[HSE06 hybrid DFT] C_i near the interface of nitrided SiO2 with polar-face 4H-SiC, 0.6 Å into the amorphous SiO2 from interface 2, the C face, (000-1), of 4H-SiC against nitrided SiO2, bonded to 1 C + 1 O at charge +2, bonded to 1 C + 1 O + 1 Si at charge -2 (remark: one site in one model; one charge is only metastable; includes a wider rearrangement of the stack; the defect moves or rebonds away from this site; this method missed its lab check; includes rebonding): optical charge-transition level from charge -1 to 0, relative to the 4H-SiC VBM = 1.76 eV, E(q = 0, geometry of q = -1) − E(q = 0, relaxed geometry) = 1.43 eV, mass-weighted displacement ΔQ between charge states 0 and -1 = 16.0 amu^½ Å